Simulation summary

Formula & Symmetry & Functional & Absorption of a small sphere in water (400 to 700 nm) [μm²/μm³] & Absorption of a small sphere in water (700 to 1350 nm) [μm²/μm³] \\
\hline
Sr$_3$Rh$_2$Bi$_4$ & #12 & r2SCAN+rVV10 & 18 & 5.7 \\
LaRh$_5$P$_2$ & #71 & r2SCAN & 14 & 4.1 \\
La$_3$Pd$_{20}$Si$_6$ & #225 & r2SCAN & 17 & 5.7 \\
Sb$_8$Se$_9$ & #166 & r2SCAN+rVV10 & 7.1 & 1.8 \\